DFT-r2SCAN gives hexagonal MgZrAl in P-62m an electrons per atom (filled shells, Zr 4d) of 3.4, a band centre from the Fermi level (filled shells, Zr 4d) of -1.48 eV, an electrons per atom (filled shells, Al 3p) of 2.7 and a band centre from the Fermi level (filled shells, Al 3p) of -2.36 eV.
r²SCAN+rVV10 predicts that monoclinic K2AcPuS4 in P2/m has an electron mass (along b) of 2.9 m_e and an electron mass (at 7° from the normal to the bc plane) of 29 m_e.